Calculations on a (11-20)-oriented CuSr₂O₂Br surface in R-3m (4.0-Å-thick slab) with SG4 yield an electron affinity of 1.54 eV.
Calculations on a (010)-oriented GaIn₃NAs₃ surface in Cm (10.1-Å-thick slab) with r2SCAN yield an electron affinity of 4.52 eV.
With PBEsol, we obtain for a (11-20)-oriented HgGeSe surface in P3m1 (3.9-Å-thick slab) an electron affinity of 3.92 eV.
With LDA, we obtain for a (001)-oriented TlAt surface in Fm-3m (3.5-Å-thick slab) an electron affinity of 3.31 eV.